First-principles data

HfZrS2Te2 [Pm, #6], neutral antisite zirconium on the hafnium sublattice (ZrHf) (site 2 of 2), 24-atom simulation cell, with respect to the elemental phases | MACE-MPA-0 (machine-learned potential) (remark: doubtful: it includes the strain energy of another functional's geometry) | defect formation enthalpy ΔH_f: -0.01 eV
Mo2S2SeTe [P3m1, #156], neutral selenium vacancy (VSe) (site 2 of 2), 36-atom simulation cell, with respect to the elemental phases | rVV10 | defect formation enthalpy ΔH_f: 2.74 eV
PtPdTe4 [P2_1/c, #14], neutral argon interstitial (Ar_i), 24-atom simulation cell, with respect to the elemental phases | PBEsol (remark: doubtful) | defect formation enthalpy ΔH_f: 5.02 eV
Al3AsP2 [P3m1, #156], neutral antisite aluminum on the phosphorus sublattice (AlP) (site 1 of 2), 24-atom simulation cell, with respect to the elemental phases | r²SCAN (remark: doubtful) | defect formation enthalpy ΔH_f: 4.39 eV